Crystal & Space group & System & Theory & Remark & Result \\
\hline
NiNbSi & Imma & - & r2SCAN+rVV10 & - & density of states N(E) averaged over approximately E$_F$ ± 0.4 eV 0.610 states/eV per atom \\
Ga$_{23}$LiGe$_3$ & C2 & - & DFT-PBEsol & - & a 8.232 Å; b 15.62 Å; unit-cell parameter c 8.330 Å \\
ordered Cd$_{0.5}$Hg$_{0.5}$S (010) surface & Pmc2$_1$ & 21.5 Å slab & Stillinger-Weber (force field) & - & specific surface energy 0.58 J/m^2 \\
Cr$_2$PbK$_2$O$_8$ & R$\bar{3}$m & neutral lead interstitial ($\mathrm{Pb_{i}}$), pure-element reservoirs, 26-atom supercell & DFT (LDA) & doubtful: it includes the strain energy of another functional's geometry & defect formation enthalpy ΔH$_f$ 3.88 eV \\